According to DFT (r2SCAN), the point defect Lu_Mg in cubic Mg2Si (1 in 32) has an a of 6.353 Å, an average distance from the impurity site to the 4 nearest atoms of 2.757 Å and a ΔV/V (per-atom volumes) of 0.706 %.

At the r2SCAN+D3(BJ) level, the point defect As_S (next to 3 W) in TaWS2Se2 in R3m, rhombohedral (12.5% As) shows an a of 3.330 Å, a cell length c of 37.48 Å, an average distance from the impurity site to the 3 nearest atoms of 2.531 Å and a ΔV/V (per-atom volumes) of 0.579 %.

At the DFT (PBEsol) level, Hf2Ge in I4/mcm, tetragonal shows an a of 6.554 Å and a cell length c of 5.247 Å. Experiment gives it a = 6.574, c = 5.361 Å (CuAl2 type).

At the DFT (r2SCAN) level, GaBi in P2/m, monoclinic shows an a of 3.437 Å, a b of 4.523 Å, a cell length c of 3.354 Å, a D_calc of 8.879 g/cm3, a nearest-neighbor distance averaged over all atoms of 3.277 Å and an average nearest-neighbor distance around Ga (CN = 12) of 3.331 Å.

According to DFT (r2SCAN), Ta3Nb2Mo2P7 in P3m1 has an a of 3.297 Å and a cell length c of 22.96 Å.

According to DFT (r2SCAN), TiTaPtAl3 in Amm2 has an a of 3.888 Å, a b of 3.876 Å, a cell length c of 12.41 Å, a D_calc of 8.964 g/cm3, a nearest-neighbor distance averaged over all atoms of 2.745 Å and a shortest interatomic contact of 2.745 Å.

According to DFT (r2SCAN), Ru substituting for Fe (next to 5 Co and 3 Fe) in Fe5Co3 in R-3m (1 in 20) has an a of 4.023 Å, a cell length c of 19.74 Å, an average distance from the impurity site to the 8 nearest atoms of 2.491 Å and a ΔV/V (per-atom volumes) of 1.134 %.

According to DFT (r2SCAN), Be17Zr2 in R-3m, rhombohedral has an a of 7.512 Å and a cell length c of 10.97 Å. Measurements on it find a = 7.548, c = 10.997 Å (Th2Zn17 type).

At the DFT (r2SCAN) level, Mg2Ni3As in R-3m shows an a of 4.994 Å and a cell length c of 11.19 Å.

At the hybrid DFT (HSE06) level, TiGeO4 in Pmmm, orthorhombic shows an a of 2.895 Å, a b of 6.378 Å and a cell length c of 6.381 Å.

According to DFT (r2SCAN), the point defect Ir_Co in Sc4CoAl3 in P4/mmm, tetragonal (1 in 4) has an a of 3.304 Å, a cell length c of 13.53 Å, an average distance from the impurity site to the 8 nearest atoms of 2.788 Å and a ΔV/V (per-atom volumes) of 0.234 %.

According to hybrid DFT (HSE06), Ge substituting for Bi in Mg2BiPO6 in Cmcm (1 in 4) has an a of 7.794 Å, a b of 12.00 Å, a cell length c of 5.247 Å, an average distance from the impurity site to the 4 nearest atoms of 1.905 Å and a ΔV/V (per-atom volumes) of -0.739 %.

At the r2SCAN+D3(BJ) level, the point defect Br_S in BSF in Amm2, orthorhombic (1 in 8) shows an a of 3.004 Å, a b of 6.377 Å, a cell length c of 5.402 Å, an average distance from the impurity site to the 2 nearest atoms of 2.023 Å and a ΔV/V (per-atom volumes) of -0.030 %.

At the DFT (r2SCAN) level, Al substituting for B in Sc2Ni6B in Fm-3m (1 in 4) shows an a of 7.601 Å, an average distance from the impurity site to the 6 nearest atoms of 2.271 Å and a ΔV/V (per-atom volumes) of 3.688 %.

According to DFT (r2SCAN), LaAu10Ag2 in P-1, triclinic has an a of 5.621 Å, a b of 7.232 Å and a cell length c of 7.235 Å.

At the DFT (PBEsol) level, B substituting for N (site 1 of 2) in beta-Cr2N in P-31m (16.7% B) shows an a of 4.765 Å, a cell length c of 4.344 Å, an average distance from the impurity site to the 6 nearest atoms of 1.963 Å and a ΔV/V (per-atom volumes) of 1.644 %.

According to DFT (r2SCAN), Hf6Fe5Ni in Immm, orthorhombic has an a of 4.434 Å, a b of 6.239 Å and a cell length c of 13.29 Å.

According to hybrid DFT (HSE06), the point defect N_S (site 2 of 3) in gamma-Li3PS4 (1 in 16) has an a of 7.608 Å, a b of 6.615 Å, a cell length c of 6.075 Å, a ⟨d_NN⟩ at the dopant site of 1.623 Å and a ΔV/V (per-atom volumes) of -2.851 %.

According to DFT (r2SCAN), Fe2GeSi in P4/mmm has an a of 2.788 Å and a cell length c of 5.608 Å.

At the DFT (r2SCAN) level, the point defect Pd_Pt in PtNi3CuAl3 in P4mm, tetragonal (1 in 4) shows an a of 2.886 Å, a cell length c of 11.65 Å, an average distance from the impurity site to the 14 nearest atoms of 2.748 Å and a ΔV/V (per-atom volumes) of -0.093 %.

According to DFT (r2SCAN), the point defect Na_Mg in MgGeO3 ilmenite (1 in 8) has an a of 4.957 Å, a cell length c of 13.89 Å, an average distance from the impurity site to the 6 nearest atoms of 2.226 Å and a ΔV/V (per-atom volumes) of 1.605 %.

According to DFT (r2SCAN), CaPdIn in P31m, trigonal has an a of 7.572 Å and a cell length c of 4.077 Å.

At the DFT (r2SCAN) level, Ta6W5Al in C2/m, monoclinic shows an a of 7.892 Å, a b of 13.74 Å and a cell length c of 4.550 Å.

According to DFT (r2SCAN), HfTiP in P31m, trigonal has an a of 6.774 Å and a cell length c of 3.623 Å.